HISS run on tetragonal MgSc5Ni4 (P4/mmm), (110) facet, d_slab = 8.9 Å finished: D(E) averaged from about 0.2 eV below to about 0.2 eV above E_F = 0.504 states/eV per atom
HSE06 run on orthorhombic Y3Si (Pnma), neutral Vac_Si, Y-rich limit, 32-atom supercell (remark: doubtful: it includes the strain energy of another functional's geometry) finished: E_f = 0.7 eV
r²SCAN run on monoclinic Ca4O3F2 (C2/m), N_O (6-fold site), substituted fraction x = 1/9 finished: calculated gap between the highest occupied and lowest unoccupied levels = 1.229 eV
r²SCAN run on tetragonal Ba2Pd3AgSb4 (P-4m2), neutral Ba_i, 30-atom host supercell, chemical potentials taken from the elemental phases finished: E_f = 3.2 eV
PET-OMat-S (machine-learned potential) run on tetragonal ZrMnPt2 (I-4m2) finished: lowest q = 0 optical phonon frequency ν_opt (minus sign if imaginary) = 103.0 cm^-1
PBEsol run on orthorhombic IrNi6Cu3Ag2 (Immm) finished: D(E) averaged from about 0.4 eV below to about 0.4 eV above E_F = 1.311 states/eV per atom, spin polarization ratio near the Fermi energy = -21.03 %, maximum spin magnetic moment on a single atom = 0.319 Bohr magnetons, IrNi6Cu5–IrNi6Ag5 mixing energy (Immm endmembers as reference) = 51.59 meV/atom
OFR2 run on tetragonal Y5Ru4Ni (P4/mmm) finished: calculated band gap = 0.0 eV
r²SCAN run on orthorhombic Sr3Sn2O7 (Cmcm), Ag_Sr (8-fold site), substituted fraction x = 1/6 finished: total spin magnetic moment of the cell = 1 Bohr magnetons, maximum spin magnetic moment on a single atom = 0.318 Bohr magnetons
vdW-DF-cx run on hexagonal LaRuIn (P-62m), (10-10) facet, d_slab = 19.3 Å finished: D(E) averaged from about 0.2 eV below to about 0.2 eV above E_F = 0.616 states/eV per atom
r²SCAN run on monoclinic Rh4AlGa3Ge2 (Cm) finished: heat of formation = -0.6 eV/atom
LDA run on cubic V6RhPt (Pm-3), Co_Rh, substituted fraction x = 1/4 finished: D(E) averaged from about 0.4 eV below to about 0.4 eV above E_F = 1.174 states/eV per atom
HSE06 run on cubic LiSr4B3N6 (Im-3m), neutral Vac_B, 28 atoms per supercell finished: calculated gap between the highest occupied and lowest unoccupied levels = 1.436 eV, total spin magnetic moment of the cell = 1 Bohr magnetons, maximum spin magnetic moment on a single atom = 0.233 Bohr magnetons